| Compound | Case | Functional | Remark | ⁷¹Ga C_Q [MHz] | η (EFG) |
|---|---|---|---|---|---|
| amorphous indium gallium zinc oxide with an atomic ratio of In:Ga:Zn = 10:1:1 | Ga atom (bonded to 4 O; 2.90 Å from the defect) at interstitial H (charge +1; as a hydroxyl; nearest metals In at 2.6 Å, In at 2.7 Å, In at 2.7 Å, Ga at 2.9 Å and In at 3.0 Å) | r2SCAN | such values missed their lab check; a learned potential made the glass; the sign means little, as η is near 1 | 14.8 | 0.99 |